Computed values

Sc3Co2Pt (space group P4/mmm, #123); r²SCAN; sizes of spin moments (with spin-orbit coupling, Co) 1.32 μB; net spin moment (with spin-orbit coupling) 0.99 μB per formula unit
NpTaO4 (space group P2/c, #13); r²SCAN+U; sizes of spin moments (with spin-orbit coupling, Np) 3.29 μB